DFT results

| Compound | Symmetry | Functional | Formation energy [eV per atom] |
|---|---|---|---|
| In2GaAlSb4 | P-42m | DFT-PBE | -0.13 |